First-principles data

## one Ru atom on free-standing monolayer 1H-MoS2 with Re in place of one Mo, where it lands
r²SCAN+rVV10 results
Ru Bader charge: 0.36 e
Ru magnetic moment (Hirshfeld): 0.69 μB
total magnetic moment: 1 μB
shortest Ru–S interatomic distance: 2.17 angstrom
shortest Ru–Mo interatomic distance: 2.67 angstrom

## CH<sub>2</sub>CO on Pt(111)
r²SCAN+rVV10//rev-vdW-DF2 results
remark: the same calculation in rev-vdW-DF2 missed its lab check
surface binding energy of the adsorbate, E<sub>b</sub> (negative if bound): -2.11 eV
formation energy referenced to gas-phase CH<sub>4</sub>, H<sub>2</sub>O and H<sub>2</sub>: 2.18 eV

## Mg_Al substitutional defect at the 180° DW on (21-30) in wz-AlN, IDB* kinked at intervals of 2½ cells, wall step carried by those kinks, -2% equibiaxial strain normal to P, charge -1, areal defect density on the wall of 1 per 81 Å²
HSE06 on r²SCAN+rVV10 geometries results
remark: not checked against measurements; uncorrected for its images' field, which can attract the wall
energy difference between the two domains (absolute value): 0.000 eV

## C<sub>2</sub>H<sub>4</sub>* + O* → CH<sub>2</sub>CH* + OH* on Cu(111)
harmonic transition-state theory on rev-vdW-DF2 results
remark: this method missed its lab check on barriers
log10 of the forward rate constant in s⁻¹ at 200 °C, per site at unit coverages: 3.3
log10 of the forward rate constant in s⁻¹ at 300 °C, per site at unit coverages: 4.8
log10 of the forward rate constant in s⁻¹ at 400 °C, per site at unit coverages: 6.0
log10 of the reverse rate coefficient in s⁻¹ per surface site at 300 °C, for unit coverages of the reacting species: 5.7

## splitting of chemisorbed SiHN(CH<sub>3</sub>)<sub>2</sub> into adsorbed SiN(CH<sub>3</sub>)<sub>2</sub> and a hydrogen adatom on Si-terminated Mo<sub>5</sub>Si<sub>3</sub>(110)
harmonic transition-state theory on rev-vdW-DF2 results
remark: this method missed its lab check on barriers
decadic logarithm of the forward rate coefficient in s⁻¹ at 200 °C: 8.3
decadic logarithm of the forward rate coefficient in s⁻¹ at 300 °C: 9.2
decadic logarithm of the forward rate coefficient in s⁻¹ at 400 °C: 9.8
log10 of the reverse rate coefficient in s⁻¹ per surface site at 300 °C, for unit coverages of the reacting species: 5.8

## rutile TiO2 with 1 C for Ti in 8 formula units, stress-free, space group Cm
r²SCAN+rVV10 results
remark: not checked against measurements
normalized projection of the VBM onto O atoms: 0.97
CBM Ti fraction: 0.94
CBM O fraction: 0.06

## B–H bond scission of BH* to B* + H* over Mo(321)
harmonic transition-state theory on optB88-vdW//rev-vdW-DF2 results
remark: the same calculation in rev-vdW-DF2 missed its lab check on barriers
decadic logarithm of the forward rate coefficient in s⁻¹ at 200 °C: 9.1
decadic logarithm of the forward rate coefficient in s⁻¹ at 300 °C: 9.8
decadic logarithm of the forward rate coefficient in s⁻¹ at 400 °C: 10.3
log10 of the reverse rate coefficient in s⁻¹ per surface site at 300 °C, for unit coverages of the reacting species: 9.3

## Ta(NMe2)5 adsorbed on a free monolayer of MoS2, associative (non-dissociative) adsorption at 0.72 nm⁻²
r²SCAN+rVV10 results
net Bader charge of the adsorbate: 0.04 e
vacuum level shift upon adsorption: -0.45 eV

## aqueous cleavage of the Si-C bond of Si(OH)3-CH2OH (a cluster model of a low-k film, as made or after a plasma) by acid hydrolysis with H3O⁺, 3 additional explicit water molecules, 1 M etchant, associative pathway, not the lowest path found
r²SCAN-D4/SMD//B3LYP-D4 results
remark: this method missed its lab check; probably too high, as the hydronium must stay beside the bond
activation free energy at 25 °C (largest rise from the reactants or any earlier minimum): 186.8 kJ mol⁻¹

## the reaction CH3CH2CH2* → CH3CH2CH* + H* on Ru/Si-terminated CsCl-type RuSi(110)
optB88-vdW//rev-vdW-DF2 results
remark: the same calculation in rev-vdW-DF2 missed its lab check
activation energy from the adsorbed reactant: 0.81 eV

## aqueous cleavage of the Ge-H bond of GeH(GeH3)2-H (a cluster model of germanium) by water (helped by HF), with 3 extra water molecules treated explicitly, 1 mol L⁻¹ etchant, direct pathway involving no adduct
ωB97M-V/C-PCM//B3LYP-D4 results
remark: this method missed its lab check; ωB97M-V's barriers for Ge and SiGe are far above those from measured etch rates
activation free energy at 25 °C (largest rise from the reactants or any earlier minimum): 166.9 kJ mol⁻¹
common logarithm of the transition-state theory (TST) rate per bond per second in 1 molar etchant at 25 °C: -16.4

## clean TiN(100), reaction RuO4 → RuO4* (between the inhibitors) at a full inhibitor layer of benzotriazole (bound by benzotriazole → C6H4N3* + ½ H2; 5.0 per nm²), less one molecule per cell,, surface cell area 1.78 nm², p = 10 Pa
transition-state theory on r²SCAN+rVV10 results
remark: not checked against measurements; from a constrained structure, not a true saddle; the adsorbed precursor is ionized, so this holds only at about one per cell; the top may be a constrained point on the way into the layer; with estimated vibrations
log10 of the net rate per site in s⁻¹ at 150 °C, ignoring competing reactions: -2.6
log10 of the net rate per site in s⁻¹ at 250 °C, ignoring competing reactions: -2.0
log10 of the net rate per site in s⁻¹ at 350 °C, ignoring competing reactions: -1.6

## IrSi [Pnma], random vacancies on the Si sublattice, c = 12.0/100 per lattice site, or 24% relative to Si sites only, static ions, directional average
PBEsol + Kubo-Greenwood results
remark: not checked against measurements; part may come from the host's own distortion; a cell changed shape, which a film might not allow
ρ<sub>res</sub>: 177 μΩ-cm
specific residual resistivity of the defects ρ<sub>0</sub>/c: 15 μΩ cm per % of sites

## β-Si<sub>3</sub>N<sub>4</sub>(0001) surface with 6.0 NH<sub>2</sub> groups and 6.0 NH groups per nm², etch step (*N)2(*NH)Ge(NH2) + HF(g) + H2O(g) → (*N)2(*NH)GeF + H2O(g) + NH3(g) (HF replacing NH2, with H2O as the proton's relay; Ge in place of the reacting Si atom), A<sub>cell</sub> = 1.50 nm²
HSE06-D3(BJ)//r²SCAN+rVV10 results
remark: r2SCAN+rVV10 missed its lab check on barriers
E<sub>act</sub> (adsorbed reactants → TS): 0.86 eV
saddle-point energy relative to the separated-reactant asymptote: -0.43 eV
backward activation energy E<sub>a</sub>,b (adsorbed products as reference): 0.82 eV
overall energy barrier (largest increase from any state to a subsequent one, including desorption): 0.86 eV

## a-InGaZnO<sub>4</sub> obtained at a quenching rate of 3 K ps⁻¹, O atom (bonded to 2 Ga and 1 Zn; 2.75 Å from the defect) at an O vacancy holding two H (charge +2; as one H on metal and a hydroxyl; the missing O was bonded to 1 In, 1 Ga and 2 Zn; nearest metals Ga at 1.9 Å, Zn at 2.1 Å, Zn at 2.5 Å, In at 2.6 Å and Ga at 3.5 Å)
LAK on r²SCAN geometries results
remark: such values missed their lab check; a learned potential made the glass; includes a lasting rearrangement of the glass
¹⁷O NMR quadrupolar coupling parameter C_Q: 3.96 MHz

## aqueous conversion of [Ga(C2H4NO2)(H2O)4]²⁺ (octahedral, singlet, ligand bound by 1 amine N and 1 carboxyl O) to [Ga(C2H5NO2)(OH)(H2O)4]²⁺ (octahedral, singlet, ligand bound by 1 carboxyl O, protonated at amine N), balanced by liquid water; ligand, in any protonation state: glycinate
PBE0-D3(BJ)/SMD//B3LYP-D4 with no outer waters results
remark: not checked against measurements
ΔG°(25 °C): 6.6 kJ mol⁻¹

## the gas-phase reaction Hf(NMe2)3(SH) → Hf(NMe2)3 + SH
a collision-limit estimate on ωB97M(2)//PBE0-D3(BJ) results
remark: not checked against measurements
log10 of an upper bound on the high-pressure rate constant in s⁻¹ at 200 °C: -29.7
log10 of an upper bound on the high-pressure rate constant in s⁻¹ at 300 °C: -21.5
log10 of an upper bound on the high-pressure rate constant in s⁻¹ at 400 °C: -15.7

## (MeCp)Ir(CHD)–purge–NH<sub>3</sub>–purge sequence for thermal ALD of Ir on Ir(111), doses: 10 Pa for 2 s then 100 Pa for 10 s, with 5 s purges, chd: 1,3-cyclohexadiene
a mean-field microkinetic model on rev-vdW-DF2 (worse than guessing on published processes) results
remark: this model missed its lab check; the model has no sink for the precursor's carbon, so any that stays limits growth; rests on which adsorbates are assumed to crowd each other; the precursor may go on decomposing, so the real window may end far lower; the film may be impure
low-temperature edge of the ALD window for temperatures scanned from 50 to 400 °C: 400 °C

## Si–O scission in SiH<sub>3</sub>-OH by H<sub>3</sub>PO<sub>4</sub>(aq), associative pathway, 3 additional explicit waters, etchant concentration 1 mol/L
PBE0-D3(BJ)/SMD//B3LYP-D4 results
remark: this method missed its lab check
activation free energy at 25 °C (largest rise from the reactants or any earlier minimum): 54.8 kJ mol⁻¹
common logarithm of the transition-state theory (TST) rate per bond per second in 1 molar etchant at 25 °C: 3.2

## amorphous oxide of In and Zn in the atomic ratio 5:1, O atom (bonded to 4 In and 1 Zn; 2.87 Å from the defect) at interstitial H (charge -1; as H on metal; nearest metals In at 1.9 Å, In at 1.9 Å, Zn at 2.8 Å, Zn at 2.9 Å and In at 3.1 Å)
HSE06 on r²SCAN geometries results
remark: such values missed their lab check; a learned potential made the glass; usually not the lowest form at this charge; includes a lasting rearrangement of the glass
¹⁷O NMR quadrupolar coupling parameter C_Q: 1.60 MHz

## gas-phase reaction MgCp2(AsH3) → MgCp2 + AsH3
r²SCAN-D4//PBE0-D3(BJ) results
remark: not checked against measurements; a ligand is only loosely held
bond dissociation enthalpy at 298 K: 6.1 kJ mol⁻¹

## the gas-phase dissociative ionization e⁻ + In(C5Me5)Me → In(C5Me5)⁺ + CH3 + 2 e⁻
B2GP-PLYP-D3(BJ)//ωB97X-D3(BJ) results
remark: not checked against measurements
0 K thermochemical threshold energy: 7.07 eV

## polar Pca2₁ phase of HfO<sub>2</sub> with 3.12 cat.% Sc and 3.12 cat.% Nb, zero stress, single Hf<sub>30</sub>ScNbO<sub>64</sub> SQS cell, homogeneous polarization switching with polar and spacer layers interchanged
r²SCAN+rVV10 results
remark: not checked against measurements; another path to the same state is lower
activation barrier for ferroelectric switching: 86.4 meV per formula unit

## gaseous ZnMe(NC4H8), name: methyl(pyrrolidino)zinc
ωB97X-D3(BJ) results
ZPE: 4.219 eV

## 5-layer stack of WSe2 in AbA BcB CbC BcB AbA stacking, stacking written from the bottom layer up, anion sites capitalized
LDA results
remark: not checked against measurements
interlayer distance between the facing atomic planes of layers 1 and 2 from the bottom: 3.080 angstrom
interlayer distance between the facing atomic planes of layers 2 and 3 from the bottom: 3.072 angstrom
interlayer distance between the facing atomic planes of layers 3 and 4 from the bottom: 3.072 angstrom
interlayer distance between the facing atomic planes of layers 4 and 5 from the bottom: 3.080 angstrom

## the gas-phase protolysis Pt(MeCp)(CH3)3 + CH3CH(CH3)OH → Pt(CH3CH(CH3)O)(MeCp)(CH3)2 + CH4
PBE0-D3(BJ)//ωB97X-D3(BJ) results
remark: the same calculation in ωB97M-V missed its lab check on transition metals' reaction enthalpies
ΔH<sub>r</sub>(T = 298 K): 25.9 kJ mol⁻¹

## TiO<sub>2</sub> (rutile), (100) film at -1% biaxial strain, space group Pnnm, the ideal rutile cell's axes, single domain at 0 K and fixed strain
r²SCAN+rVV10 with PBEsol's Born charges and ε∞ results
remark: this method missed its lab check; undoped rutile TiO2 comes out much too soft
isotropic average of the static dielectric tensor: 227
out-of-plane static κ: 236
a-axis static dielectric constant: 236
static permittivity in the b direction: 176
static relative permittivity along the c axis: 268

## CF<sub>2</sub>CFCF<sub>2</sub>⁻(g) → C<sub>2</sub>F<sub>3</sub>⁻(g) + CF<sub>2</sub>(g), parent molecule: pentafluoroallyl radical
ωB97M-V//ωB97X-D3(BJ) results
remark: not checked against measurements
ΔE of dissociation at 0 K: 2.28 eV

## Si, Ar<sub>i</sub> center, neutral point defects, number density 1·10²⁰ cm⁻³
r²SCAN + T-matrix and Boltzmann transport results
remark: this method missed its lab check
phonon thermal conductivity at 300 K with mean free paths limited to 20 nm by boundary scattering: 12.3 W/m·K
phonon thermal conductivity at 300 K with mean free paths limited to 100 nm by boundary scattering: 22.9 W/m·K
phonon thermal conductivity at 300 K with mean free paths limited to 1000 nm by boundary scattering: 39.7 W/m·K

## diamond-cubic Ge [Fd-3m], vacancy of Ge next to interstitial O, at the measured lattice, charge -1, spin 1/2, about Cs symmetry, nucleus: Ge with 4 Ge at 2.45 to 2.49 Å, 7.51 Å from the atom with the most spin
HSE06 results
remark: probably depends on the cell's size; sensitive to the k-mesh; the isotropic part lacks core polarization
isotropic ⁷³Ge hyperfine constant: -17.4 MHz
⁷³Ge axial hyperfine parameter b (defined by A∥ = a + 2b): -1.18 MHz

## reaction Ni(iPr-dad)2(g) + Al(C2H5)3(g) → NiAl(s) + 4 CH3CCH(g) + 3 C2H4(g) + 4 HCN(g) + 15/2 H2(g), iPr-dad: 1,4-diisopropyl-1,4-diazabutadiene
RPBE//rev-vdW-DF2 results
remark: this method missed its lab check, putting depositions too far uphill
reaction energy (electronic): 14.22 eV
free energy change of the reaction at 200 °C, 1 bar of each gas: 0.02 eV
free energy change of the reaction at 300 °C, 1 bar of each gas: -2.43 eV
free energy change of the reaction at 400 °C, 1 bar of each gas: -4.89 eV

## bare AlN(0001) with a (2×2) Al adatom reconstruction, neutral Ga atom on Al's site, A<sub>cell</sub> = 1.00 nm²
HSE06-D3(BJ)//r²SCAN+rVV10 results
remark: r2SCAN+rVV10 missed its lab check
segregation energy from the fifth atomic layer to an adatom's place (negative if favourable): -2.36 eV
segregation energy from the fifth atomic layer to the top atomic layer (a site that bears an adatom) (negative if favourable): -0.79 eV
segregation energy from the fifth atomic layer to the top atomic layer (a threefold site) (negative if favourable): -0.3 eV
segregation energy from the fifth atomic layer to the third atomic layer (negative if favourable): 0.00 eV